Calculations on InCd2AgSe4 [Cm, No. 8] with PET-MAD-S 1.6 (machine-learned potential) yield a mean atomic volume of 28.4 Å^3/atom.